When PtAl (space group P2_13, no. 198) is calculated with RPBE + defect scattering theory (remark: not checked against measurements; this defect holds the excess only below a site fraction of about 6e-06 at 400 °C; only the initial slope, as a whole at.% may add far less; spin-orbit coupling would change it), the residual resistivity per at.% excess Al in the dilute limit, with Pt vacancies as the compensating defect is 88.2 μΩ-cm.
We ran r²SCAN+rVV10 on a free-standing HfO2 slab (parent phase: tetragonal P42/nmc, orientation: (101), cation layers: 5) (indexing cell: 3.6 × 3.6 × 5.2 Å, surface substitution: O → 2 F, count on each face: 4 per 45 Å² cell) (remark: not checked against measurements; it may have no barrier to the lower form; only metastable; the k-mesh can miss a band edge) and found that its depth of the bulk conduction band minimum below the mean vacuum level of the two faces is 4.62 eV.
We ran PBE0-D3(BJ) on the gas-phase reaction AlMeCl2 + HF → AlMeFCl + HCl and found that its size of the imaginary frequency along the reaction coordinate at the transition state is 526 cm-1, its RTS(F-H) for bond breaking is 1.259 Å, its RTS(Al-Cl) for bond breaking is 2.367 Å, its d(Cl-H) of the forming bond in the transition state is 1.478 Å and its d(Al-F) of the forming bond in the transition state is 1.789 Å.
When an ordered monolayer of the thiol C18H38S (R-SH → RS* + ½ H2, R = octadecyl) on bare Cu(100) (4.51 molecules per nm², 2 per cell) is calculated with r²SCAN+rVV10 on rev-vdW-DF2 geometries (remark: not checked against measurements), the work function of the bare surface is 4.65 eV.
We ran ωB97M-V/SMD//B3LYP-D4 on the reaction in water in which the HO2⁻ anion oxidizes the Ge–H bond of GeF3-H (stepwise oxidation mechanism, 3 additional explicit waters, etchant concentration 1 mol/L) (remark: this method missed its lab check; probably too high, as this functional overestimates saddles with a long O-O bond; ωB97M-V's barriers for Ge and SiGe are far above those from measured etch rates) and found that its Gibbs energy of activation at 25 °C taken as the largest increase from the reactants or any preceding minimum on or off the reaction path is 112.8 kJ mol⁻¹, its log10 of the Eyring rate constant per bond (s⁻¹) at 25 °C and 1 M etchant is -7.0 and its decimal logarithm of the second-order Eyring rate coefficient per bond in dm³ mol⁻¹ s⁻¹ at 25 °C and infinite dilution is 6.7.
When an In atom (bonded to 6 O; 3.82 Å from the defect) at an O vacancy holding one H (charge +1; as H on metal; the missing O was bonded to 3 In; nearest metals In at 2.1 Å, In at 2.1 Å, In at 2.1 Å, Ga at 3.5 Å and In at 3.8 Å) in amorphous multicomponent oxide with In, Ga and Zn cations in a mole ratio of 3:1:1 is calculated with LAK on r²SCAN geometries (remark: such values missed their lab check, which had only other elements; a learned potential made the glass; the sign means little, as η is near 1), the ¹¹⁵In NQCC (C_Q) is 160 MHz.
We ran optB88-vdW//r²SCAN+rVV10 on the reaction MoCl5 → MoCl4* + Cl* at a full inhibitor layer of hexafluoroacetylacetone (enol) (bound by Hhfac → C5HO2F6* + ½ H2; 2.6 per nm²) on bare Mo(110) (1.54 nm² cell) (remark: not checked against measurements; from a constrained structure, not a true saddle; the top may be a constrained point on the way into the layer) and found that its transition-state level, with the zero of energy at the separated reactants is 0.41 eV.
When the N vacancy (V_{N}) in disilicon dinitride oxide (space group Cmc2_1, no. 36) (charge -1, atom: Si with 1 O at 1.65 Å, 2 N at 1.75 to 1.81 Å and 1 Si at 2.46 Å, 1.8 Å from the defect) is calculated with PBEsol ΔSCF on r²SCAN geometries (remark: such values missed their lab check; the frozen core may make Si's shifts 10 to 20% too large), the change in silicon 2p binding energy from its perfect-crystal value is -1.96 eV.
We ran scalar-relativistic r²SCAN on a neutral La atom interacting with a neutral Os atom in vacuum (lowest-energy spin-unrestricted solution found) and found that its ⟨S²⟩ at 0.4 Å is 0.76, its ⟨S²⟩ at 0.45 Å is 3.76, its ⟨S²⟩ at 0.5 Å is 3.76, its ⟨S²⟩ at 0.6 Å is 3.76, its ⟨S²⟩ at 0.7 Å is 3.77 and its ⟨S²⟩ at 0.8 Å is 3.76.
We ran r²SCAN on Al on Cu's site in Cu2O (space group Pn-3m) and found that its shortest Al–O bond length, q = +2 is 1.75 Å, its distance of the Al atom from the lattice site, charge +2 is 0.60 Å, its shortest Al–O bond length, q = +1 is 1.77 Å, its distance of the Al atom from the lattice site, charge +1 is 0.62 Å, its shortest Al–O bond length, q = 0 is 1.78 Å and its distance of the Al atom from the lattice site, charge 0 is 0.62 Å.
When 4H-SiC (P63mc) doped with bismuth to 1.3×10²¹ cm⁻³ (2.78% of the carbon sites) (charge-neutral periodic doping, hexagonal site bonded to 4 silicon atoms, cell fixed to the undoped r2SCAN lattice, dopant site symmetry 3m, no spin-orbit interaction) is calculated with HSE06 on r²SCAN geometries (remark: not checked against measurements; another form is close in energy, and other methods may prefer it; dopant states pin the Fermi level, so the carrier count is an estimate; the valence band edge is ill-defined), the theoretical mean energy of the second-lowest minority-spin impurity band in the gap (above the valence band edge) is 0.77 eV, the theoretical bottom of the second-lowest minority-spin impurity band in the gap (above the valence band edge) is 0.38 eV, the theoretical top of the second-lowest minority-spin impurity band in the gap (above the valence band edge) is 0.990 eV, the filling of the second-lowest minority-spin impurity band in the gap is 100 %, the share on Bi of the second-lowest minority-spin impurity band in the gap is 31 % and the contribution from atoms neighbouring the Bi impurity to the second-lowest-lying minority-spin defect band in the gap is 15 %.
When InP (F-43m) with a substitutional magnesium concentration of 1.2×10²¹ cm⁻³ (6.25% of the indium sublattice) (ordered neutral dopants, r2SCAN+rVV10 lattice parameters of the pristine host, spin-orbit coupling neglected) is calculated with HSE06 on r²SCAN geometries (remark: not checked against measurements), the number of free holes per dopant atom is 1 and the theoretical host bandgap before doping is 1.389 eV.
We ran HSE on a vacancy of N next to interstitial H in wurtzite AlN (space group P63mc) (charge +1, spin 1/2, about C1 symmetry, nucleus: Al with 1 H at 1.76 Å and 3 N at 1.84 to 1.88 Å, 3.37 Å from the atom with the most spin) (remark: this charge is never the stable one) and found that its ²⁷Al CQ is 16.9 MHz, its EFG asymmetry (Vxx − Vyy)/Vzz is 0.33, its spin-up minus spin-down electron count in the atom's Voronoi cell is 0.013 electrons, its s contribution to the site's PAW-sphere spin magnetisation is 0.002 electrons, its integrated p spin density inside the atomic PAW sphere is 0.003 electrons and its integrated d spin density inside the atomic PAW sphere is 0.005 electrons.
We ran r²SCAN+rVV10 on a 5-layer stack of WS2 in AbA CaC AcA BaB AbA stacking (sites labeled bottom to top, uppercase for anions and lowercase for cations) (remark: not checked against measurements) and found that its electrostatic potential offset of layer 5 relative to layer 4 (averaged over each layer's atoms, layers labelled from the bottom) is -7.2 mV and its sheet density of electrons donated by layer 4 to layer 5 above is 0.10 ×10¹² cm⁻².
We ran r²SCAN-D4//ωB97X-D3(BJ) on the gas-phase dissociative ionization e⁻ + TiF4(PH3) → TiF3(PH3) + F⁺ + 2 e⁻ (remark: not checked against measurements) and found that its thermodynamic threshold (T = 0 K) is 23.35 eV.
We ran PBEsol on r²SCAN geometries on the Ni vacancy at the antiphase boundary on (112) in NiAl (space group Pm-3m) (with a shift of 1/2[11-1]) (remark: not checked against measurements) and found that its segregation energy at the site closest to the fault plane (negative = bound) is 0.256 eV and its ΔE_seg (most favorable site near the fault, negative = segregation favored) is -0.155 eV.
When the reaction P=O + HF → P(F)-OH of one molecule with one P=O bond in B- and P-doped silica glass with B:P:Si = 3:2:14 (simulated as Si28B6P4O75) (at one 1.46 Å bond picked for a low transition state and for a low product, with the attacked P bonded to 4 O, and the double bond's O to 1 P) is calculated with PBE0-D3(BJ) on r²SCAN+rVV10 geometries (remark: not checked against measurements; the glass is a bond-switching model), the energy of the pre-reaction complex relative to the gas-phase molecule and the bare glass is -0.38 eV.
We ran r²SCAN + transition-state theory on H_i in a-Ga-Zn-O (Ga:Zn = 2:1) (number of atoms: 168, sample index: 4) (remark: a learned potential made the glass; the activation energy is too high, to judge by measurements) and found that its activation energy for defect diffusion (charge +1, 100–400 °C) is 1.37 eV and its log10 D0 (cm²/s), q = +1, 100–400 °C is -0.5.
We ran r²SCAN+rVV10//rev-vdW-DF2 on tetragonal pentavanadium trisilicide (remark: not checked against measurements) and found that its Gibbs formation energy at 200 °C, harmonic phonons is -0.608 eV/atom, its Gibbs formation energy at 300 °C, harmonic phonons is -0.602 eV/atom and its Gibbs formation energy at 400 °C, harmonic phonons is -0.596 eV/atom.
We ran CCSD(T)//ωB97X-D3(BJ) on gaseous Ga(OMe)3 (name: trimethoxogallium) (remark: not checked against measurements) and found that its vertical IP is 10.33 eV, its adiabatic IE with rearrangement upon ionization is 8.96 eV, its EA_ad is 0.67 eV and its vertical photodetachment energy of the anion is 1.91 eV.
We ran B2GP-PLYP-D3(BJ)//ωB97X-D3(BJ) on the gas-phase dissociative ionization e⁻ + CF3CF=CH2 → CF3⁺ + CH2=CF + 2 e⁻ (parent molecule: 2,3,3,3-tetrafluoropropene) (remark: this method's mean absolute error is over its lab check's limit) and found that its thermodynamic threshold (T = 0 K) is 13.57 eV.
When an O atom (bonded to 4 In at 2.14 to 2.22 Å) in amorphous InGaZnO4 with a low mass density of 5.24 g cm⁻³ (melt-quench model no. 6, without defects) is calculated with HSE06 on r²SCAN geometries (remark: such values missed their lab check; a learned potential made the glass; the sign means little, as η is near 1), the ¹⁷O quadrupolar coupling constant C_Q is 1.97 MHz.
We ran rev-vdW-DF2 on InMe3 adsorbed on bare θ-TaN(0001), ending in Ta (coverage 1.12 per nm², reacted: split into InCH3 (on Ta), CH2 (on Ta), H (on Ta) and CH3 (on Ta), 2 In-C and 1 C-H bonds opened) (remark: the same calculation in r2SCAN+rVV10 missed its lab check; the surface is metastable, as it has a lower form; other products may be lower) and found that its reactive chemisorption energy, gas-phase reference (negative = exothermic) is -6.91 eV.
We ran r²SCAN on B on Si's site next to a vacancy of Si in NiSi2 (space group Fm-3m) (in the lowest form on its migration path) (remark: not checked against measurements) and found that its lowest principal value of the force dipole tensor (positive when it dilates the crystal) is -21.6 eV, its middle principal value of the elastic dipole tensor Pij (positive = expands the crystal) is -20.7 eV and its largest principal value of the elastic dipole tensor (positive for lattice expansion) is -19.8 eV.